formula; system; theory; remark; result
amorphous oxide of In and Zn in the atomic ratio 5:1; O atom (of those within 4 Å) whose 1s level changes most at interstitial H (charge -1); HSE06 ΔSCF on r2SCAN geometries; "not checked against measurements; a learned potential made the glass; some sites aren't minima in HSE06; some sites include a lasting rearrangement of the glass; most sites probably have a lower form"; scatter (1σ) of the core-level O 1s binding-energy shift (over 30 sites) 0.32 eV
amorphous oxide of In and Zn in the atomic ratio 1:2; hydroxyl's O at an O vacancy holding two H (charge +2); LAK ΔSCF on r2SCAN geometries; a learned potential made the glass; scatter (1σ) of the core-level O 1s binding-energy shift (over 7 sites) 0.39 eV
amorphous InGaZnO_x (In/Ga/Zn molar ratio 1/4/1); O atom (of those within 4 Å) whose 1s level changes most at interstitial H (charge -1); HSE06 ΔSCF on r2SCAN geometries; "not checked against measurements; a learned potential made the glass; some sites include a lasting rearrangement of the glass; most sites probably have a lower form"; scatter (1σ) of the core-level O 1s binding-energy shift (over 32 sites) 0.41 eV
amorphous InGaZnO_x (In/Ga/Zn molar ratio 3/1/1); hydroxyl's O at interstitial H (charge +1); HSE06 ΔSCF on r2SCAN geometries; "a learned potential made the glass; some sites aren't minima in HSE06; some sites include a lasting rearrangement of the glass"; scatter (1σ) of the core-level O 1s binding-energy shift (over 32 sites) 0.37 eV
amorphous InGaZnO_x (In/Ga/Zn molar ratio 1/1/2); hydroxyl's O at an O vacancy holding two H (charge +2); r2SCAN ΔSCF; "a learned potential made the glass; some sites include a lasting rearrangement of the glass"; scatter (1σ) of the core-level O 1s binding-energy shift (over 8 sites) 0.32 eV
amorphous oxide of In and Zn in the atomic ratio 1:5; O atom (of those within 4 Å) whose 1s level changes most at interstitial H (charge -1); LAK ΔSCF on r2SCAN geometries; "not checked against measurements; a learned potential made the glass; some sites aren't minima in HSE06; some sites include a lasting rearrangement of the glass; most sites probably have a lower form"; scatter (1σ) of the core-level O 1s binding-energy shift (over 24 sites) 0.38 eV